According to DFT-PBE, rhombohedral InGa$_{3}$O$_{6}$ (No. 146) (remark: doubtful: it includes the strain energy of another functional's geometry) has an energy of mixing from In2O3 and Ga2O3 in the R-3c structure of 22.11 meV/atom.
According to DFT-r2SCAN, Ag substituting for Zn in ZnSiAs2 (R3m) (1 in 7) (remark: doubtful: it includes the strain energy of another functional's geometry) has a substitution energy of 1.48 eV.
According to DFT (LDA), trigonal Ni$_{2}$In$_{3}$ (0001) (No. 164) (15.9 Å film) (remark: doubtful: it includes the strain energy of another functional's geometry) has a surface energy of 1.35 J/m2.
According to PET-OMat-S (machine-learned potential), C15 LaRu$_{2}$ has a formation energy of -0.09 eV/atom.
According to PBE0, KLaTi2O6 (Amm2) has a calculated band gap of 4.34 eV.
At the r2SCAN+D3(BJ)-ATM level, a sheet of SnSe2 shows a calculated band gap of 1.12 eV.
According to PET-OMat-S (machine-learned potential), a neutral carbon vacancy (Vac$_{C}$) in trigonal V$_{3}$CN$_{2}$ (No. 164) (24-atom cell, from the pure elements) has a formation energy of -0.32 eV.
At the DFT-PBEsol level, carbon replacing nitrogen (CN) (site 2 of 2) in δ-MoN (No. 186) (1 in 16) shows a density of states within about 0.4 eV of the Fermi level of 0.439 states/eV per atom.
At the MACE-MPA-0 (machine-learned potential) level, orthorhombic Ba$_{2}$SrHf$_{2}$TiO$_{9}$ (No. 65) shows a shear modulus (Hill average) of 97.52 GPa, a Young's modulus (Hill average) of 243.8 GPa, a highest zone-centre vibration of the computed cell of 770.6 cm⁻¹, a Poisson's ratio (Hill average) of 0.250, a longitudinal speed of sound in a polycrystal of 6.380 km/s and a transverse speed of sound in a polycrystal of 3.683 km/s.
According to PET-OMAD-S (machine-learned potential), rhombohedral BN (remark: doubtful: it includes the strain energy of another functional's geometry) has a formation energy of -1.36 eV/atom. Experiment gives it a formation enthalpy of -247.6 kJ/mol (r-BN (rhombohedral), 298 K, derived from measured w-BN to r-BN transformation enthalpy, transformation enthalpy calorimetry).
According to DFT (LDA), a neutral cobalt interstitial (Co$_{i}$) in rhombohedral CoCuSi$_{4}$ (No. 166) (24-atom cell, from the pure elements) (remark: doubtful: it includes the strain energy of another functional's geometry) has a formation energy of -0.80 eV.
At the DFT-PBE level, trigonal Hf$_{3}$CN$_{2}$ (10-10) (No. 164) (5.6 Å film) shows a surface energy of 2.70 J/m2.
According to WC, tetragonal Hg$_{5}$S$_{4}$Se (100) (No. 119) (4.2 Å film) (remark: doubtful: it includes the strain energy of another functional's geometry) has a surface energy of 0.25 J/m2.
At the DFT (LDA) level, orthorhombic Mg$_{14}$MoGa (No. 38) shows a density of states within about 0.4 eV of the Fermi level of 0.501 states/eV per atom.
At the rSCAN level, A-type Lu2O3 (P-3m1) shows a calculated band gap of 4.58 eV. In the lab, Lu2O3 (cubic, Ia-3) shows a band gap of 5.8 eV.
At the optB88-vdW level, a two-dimensional crystal of monoclinic TaNbS$_{4}$ (No. 10) (1 layer) shows a work function of 5.49 eV.
At the MACE-MPA-0 (machine-learned potential) level, the (11-20) face of ordered In0.2Ga0.2Al0.6As (R3m) (6.2 Å thick) shows a surface energy of 0.57 J/m2.
According to r2SCAN+D3(BJ), monoclinic PtSSe (No. 11) has a volume of 19.9 Å³/atom.
According to DFT (LDA), a (010) slab of diaspore (HAlO$_{2}$) (No. 62) (7.1 Å film) has an electron affinity of 2.91 eV.
At the rev-vdW-DF2 level, bromine replacing tellurium (BrTe) (site 3 of 4) in hexagonal GeSb$_{4}$Te$_{7}$ (No. 164) (1 in 21) shows a calculated gap between filled and empty levels of 0.000 eV.
At the DFT-PBE level, monoclinic VCrPt$_{4}$ (No. 12) (remark: not the ground state) shows a density of states within about 0.2 eV of the Fermi level of 0.894 states/eV per atom, a spin polarisation near the Fermi level of 22.28 % and a largest spin moment on one atom of 1.676 μB.
According to DFT-PBE, rhombohedral NiFe (11-20) (No. 166) (7.6 Å film) has a magnetic moment of 1.70 μB/atom.
At the PBE+D3(BJ) level, trigonal InGa$_{3}$Se$_{4}$ (No. 156) shows a calculated widest gap near the Fermi level of 0.554 eV and a calculated gap between filled and empty levels of 0.554 eV.
According to DFT (LDA), the (100) surface of C54 TiSi2 (Fddd) (6.0 Å film) has a work function of 4.21 eV. As measured, TiSi2 (Fddd) has a work function of 4 eV.
According to RPBE, monoclinic Mg$_{5}$ZnO$_{6}$ (100) (No. 12) (12.7 Å film) has a calculated band gap of 3.57 eV.
At the PBEsol0 level, Pb substituting for In (next to 1 As and 3 P) in In2AlPAs2 (P3m1) (1 in 8) (remark: doubtful) shows a net spin moment of the cell of 0.000 μB and a largest spin moment on one atom of 0.000 μB.
At the r2SCAN+D3(BJ) level, orthorhombic ZnCd$_{3}$Te$_{2}$Se$_{2}$ (No. 35) shows a formation energy of -0.62 eV/atom.
According to DFT (LDA), a neutral arsenic vacancy (VAs) (site 1 of 2) in monoclinic Mg$_{6}$As$_{2}$BiSb (No. 5) (30-atom cell) (remark: doubtful: the moment doesn't fit the electron count, so bands are partly filled on this k-mesh) has a net spin moment of the cell of 0.750 μB and a largest spin moment on one atom of 0.028 μB.
According to DFT-PBE, trigonal LaYO$_{3}$ (11-20) (No. 156) (5.7 Å film) has an electron affinity of 1.43 eV.
According to rSCAN, a (100)-oriented film of ScIn$_{3}$Te$_{4}$ (about 8 Å thick) has a calculated band gap of 0.73 eV.
At the MACE-MPA-0+D3(BJ) (machine-learned potential) level, orthorhombic LaSO (110) (No. 64) (5.4 Å film) shows a surface energy of 1.21 J/m2.
At the DFT-r2SCAN level, a neutral tin vacancy (VSn) in NiAs-type SnCu (32-atom cell) shows a density of states within about 0.4 eV of the Fermi level of 0.326 states/eV per atom.